Formula; Space group; Method; Remark; Result; experimental value
orthorhombic Li2CoS2; I2_12_12_1; PBEsol; -; "maximum local magnetic moment 1.67 μB; magnetisation μ_0M 0.00 T; energy gain of the FM state over the most stable alternative spin configuration -125 meV per magnetic atom"; -
tetragonal LiMn5N4; P-42m; r2SCAN; -; "maximum local magnetic moment 3.79 μB; magnetisation μ_0M 0.40 T; absolute value of the spin polarization at E_F 61 %"; -
monoclinic CuZn2Ti2F14; P2_1; r²SCAN+U; -; "maximum local magnetic moment 0.73 μB; magnetisation μ_0M 0.00 T; energy gain of the FM state over the most stable alternative spin configuration -52.4 meV per magnetic atom"; -
NaCr2S4; C2/m; PBE; -; "maximum local magnetic moment 2.20 μB; magnetisation μ_0M 0.00 T; absolute value of the spin polarization at E_F 0.0 %; energy gain of the FM state over the most stable alternative spin configuration -24 meV per magnetic atom"; -
orthorhombic Mn5FeC3; Pmn2_1; r2SCAN; -; "maximum local magnetic moment 2.56 μB; magnetisation μ_0M 1.93 T; absolute value of the spin polarization at E_F 13 %; energy gain of the FM state over the most stable alternative spin configuration 78 meV per magnetic atom"; -
orthorhombic EuIBr; Pnma; r²SCAN+rVV10; -; "maximum local magnetic moment 6.92 μB; magnetisation μ_0M 0.85 T; energy gain of the FM state over the most stable alternative spin configuration 2 meV per magnetic atom"; -
tetragonal BaMnSi; P4/nmm; r2SCAN; -; "maximum local magnetic moment 3.93 μB; magnetisation μ_0M 0.00 T; absolute value of the spin polarization at E_F 0.0 %; energy gain of the FM state over the most stable alternative spin configuration -190 meV per magnetic atom"; -
orthorhombic FeCl3; Pnma; r²SCAN+rVV10; -; "maximum local magnetic moment 3.78 μB; magnetisation μ_0M 0.00 T; energy gain of the FM state over the most stable alternative spin configuration -15 meV per magnetic atom"; FeCl3 (R-3): ordered moment 4.3 μB (for Fe, 4.2 K)
tetragonal Hf5TaFeIn; P4mm; r2SCAN; -; "maximum local magnetic moment 1.54 μB; magnetisation μ_0M 0.04 T; absolute value of the spin polarization at E_F 7 %; energy gain of the FM state over the most stable alternative spin configuration 0.0 meV per magnetic atom"; -
tetragonal PaCuAs2; P4/nmm; r2SCAN; -; "maximum local magnetic moment 0.66 μB; magnetisation μ_0M 0.00 T; absolute value of the spin polarization at E_F 0.0 %; energy gain of the FM state over the most stable alternative spin configuration -6 meV per magnetic atom"; -
LaNiIr4; Cmmm; r2SCAN; -; "maximum local magnetic moment 0.22 μB; magnetisation μ_0M 0.09 T; absolute value of the spin polarization at E_F 3 %; energy gain of the FM state over the most stable alternative spin configuration 2.5 meV per magnetic atom"; -
Zr3Cu2Zn4; I41/amd; r2SCAN; -; "maximum local magnetic moment 0.77 μB; magnetisation μ_0M 0.28 T; absolute value of the spin polarization at E_F 17 %; energy gain of the FM state over the most stable alternative spin configuration 60 meV per magnetic atom"; -
monoclinic MnF3; C2/m; HSE06; -; "maximum local magnetic moment 3.26 μB; magnetisation μ_0M 0.00 T; energy gain of the FM state over the most stable alternative spin configuration -4 meV per magnetic atom"; MnF3 (monoclinic, C2/c): ordered moment 4 μB (for Mn, 4.2 K)
monoclinic CsMo2Cl7; P2_1/m; r2SCAN; -; "maximum local magnetic moment 1.69 μB; magnetisation μ_0M 0.00 T"; -
orthorhombic HfTi3As2; Pmn2_1; r2SCAN; the magnetic order is undecided; "maximum local magnetic moment 0.32 μB; magnetisation μ_0M 0.00 T; absolute value of the spin polarization at E_F 0.0 %; energy gain of the FM state over the most stable alternative spin configuration -3 meV per magnetic atom"; -
K2UTcO6; P-1; r2SCAN; -; "maximum local magnetic moment 1.19 μB; magnetisation μ_0M 0.00 T; energy gain of the FM state over the most stable alternative spin configuration -183 meV per magnetic atom"; -
tetragonal Lu2FeS4; I4_1/amd; r2SCAN; -; "maximum local magnetic moment 3.39 μB; magnetisation μ_0M 0.00 T; energy gain of the FM state over the most stable alternative spin configuration -10 meV per magnetic atom"; -
Li2Ta2N3; P63/mmc; r2SCAN; -; "maximum local magnetic moment 0.09 μB; magnetisation μ_0M 0.11 T; absolute value of the spin polarization at E_F 56 %; energy gain of the FM state over the most stable alternative spin configuration 7 meV per magnetic atom"; -
orthorhombic TlCuFe2O4; Fmm2; r²SCAN+rVV10; -; "maximum local magnetic moment 3.47 μB; magnetisation μ_0M 0.00 T; energy gain of the FM state over the most stable alternative spin configuration -352 meV per magnetic atom"; -
Sc2V3F15; Pmm2; r²SCAN+U; -; "maximum local magnetic moment 1.54 μB; magnetisation μ_0M 0.00 T; energy gain of the FM state over the most stable alternative spin configuration -10.4 meV per magnetic atom"; -
Ba3Re2O9; R-3m; r2SCAN; the magnetic order is undecided; "maximum local magnetic moment 0.37 μB; magnetisation μ_0M 0.12 T; absolute value of the spin polarization at E_F 65 %; energy gain of the FM state over the most stable alternative spin configuration 0.0 meV per magnetic atom"; -
hexagonal LaPd2Be3; P6/mmm; r2SCAN; the magnetic order is undecided; "maximum local magnetic moment 0.10 μB; magnetisation μ_0M 0.07 T; absolute value of the spin polarization at E_F 0.0 %; energy gain of the FM state over the most stable alternative spin configuration 0.9 meV per magnetic atom"; -
gamma′-Ni3Ga; -; PBE; -; "maximum local magnetic moment 0.30 μB; magnetisation μ_0M 0.21 T; absolute value of the spin polarization at E_F 63 %; energy gain of the FM state over the most stable alternative spin configuration 9 meV per magnetic atom"; "Ni3Ga (Pm-3m): saturation moment per atom 0.122 μB (doped with 1 at.% Fe; printed per Fe atom, magnetization)"
monoclinic Rb2CoPdF6; C2/m; r²SCAN+U; -; "maximum local magnetic moment 2.63 μB; magnetisation μ_0M 0.15 T"; -